DFT results

Task: estimate the r²SCAN+rVV10 with HSE06 band edges result for the P2₁/c Ba₂Bi₂O₅(100)/P2₁/m ZrSe₃(101) heterointerface.
Answer: VBO (Ba₂Bi₂O₅ − ZrSe₃) -1.86 eV and CBO (Ba₂Bi₂O₅ − ZrSe₃) -0.0756 eV